Simulation summary

According to CAM-B3LYP, Sc2CuAgSn2S6 (Cm) (+1% uniaxial strain along [100]) has a calculated direct band gap of 4.746 eV.
At the DD-PBE0 level, orthorhombic MgHN (Ama2) shows a calculated direct band gap of 4.708 eV.
At the HSE06 level, monoclinic Cu2CdSiO4 (C2/m) shows a calculated direct band gap of 2.726 eV, a hole eff. mass (directional harmonic avg.) of 1.646 m_e, a G_H of 51.17 GPa, a VRH-averaged elastic modulus E of 137.7 GPa, a Poisson's ratio (Voigt–Reuss–Hill average) of 0.346 and a polycrystalline longitudinal sound velocity of 6.064 km/s.
At the vdW-DF-cx level, ZnO (P63mc) shows a calculated direct band gap of 0.669 eV. Experimentally, ZnO (wurtzite, P63mc) has a band gap of 3.2 eV.
According to HISS, monoclinic Al3GaS4Te2 (Cm) has a calculated direct band gap of 1.276 eV.
According to TASK, orthorhombic Na2AgSb (Cmcm) has a calculated direct band gap of 1.658 eV.
According to DSH, rock-salt barium monoxide (biaxially strained by -1.2% in the (001) plane) has a calculated direct band gap of 4.611 eV. In experiments on unstrained BaO (NaCl type, Fm-3m), the smallest direct gap is 3.98 eV (single crystal, 2 K, direct gap at X point).
According to LDA, hexagonal Al3P2As (P6_3mc) has a calculated direct band gap of 1.949 eV.
At the LDA level, monoclinic Ba4As2ClBr (P2/m) (same cell size and shape as Sr4As2ClBr) shows a calculated direct band gap of 0.548 eV.
At the HSE06 level, rhombohedral RbAg2RhF6 (R-3) (biaxially strained by -0.8% in the (11-20) plane) shows a calculated direct band gap of 3.804 eV.
According to DD-r²SCANH, trigonal Ce2N2Se (P-3m1) (biaxially strained by -2% in the (0001) plane) has a calculated direct band gap of 1.763 eV.
According to PBEsol, Y2SSe2 (Immm) (on the lattice of Sc2SSe2) (remark: doubtful: the gap is so narrow that the bands may be crossed or inverted) has a calculated direct band gap of 0.657 eV.